Within HISS, an O vacancy near the interface of SiO2 on 4H-SiC(11-20) (1.7 Å into the amorphous SiO2 from interface 2, at a site bonded to 2 Si) (remark: one site in one model; shallow levels aren't counted; the defect moves or rebonds away from this site) is found to have a lowest-formation-energy charge state with the Fermi level at the valence band edge of 4H-SiC of 2 e and a q at E_F = E_CBM (4H-SiC) of 0.00 e.